With r²SCAN, we obtain for tetragonal Zr5ZnSb2 (zirconium zinc antimonide) in I4/mcm a G-modulus of 59 GPa and a Young's modulus E of 152 GPa.
Calculations on tetragonal Hf3TiPoTe in P4mm with LDA yield a G-modulus of 40 GPa and a Young's modulus E of 97 GPa.
Calculations on monoclinic lead(II) chromate with r²SCAN yield a G-modulus of 22 GPa and a Young's modulus E of 56 GPa.
Calculations on beta-FeB4O7 with r²SCAN+U yield a G-modulus of 121 GPa and a Young's modulus E of 310 GPa.